Simulation summary

According to GGA-PBEsol, H2Hf2Pd(101) surface (I4/mmm, no. 139) (12.2 Å thin film) has a surface energy of 2.1 J/m2.
At the WC level, Al2CaRh2(100) surface (P4/mbm, no. 127) (7.4 Å thin film) (remark: doubtful: it includes the strain energy of another functional's geometry) shows a surface energy of 2.1 J/m2.
According to PBEsol+D3, BaPZn(110) surface (C2/m, no. 12) (11.7 Å thin film) (remark: doubtful: it includes the strain energy of another functional's geometry) has a surface energy of 0.9 J/m2.
At the HSE06 hybrid DFT level, Ge2LaMgPd2(10-10) surface (P-3m1, no. 164) (15.0 Å thin film) (remark: doubtful: it includes the strain energy of another functional's geometry) shows a surface energy of 1.4 J/m2.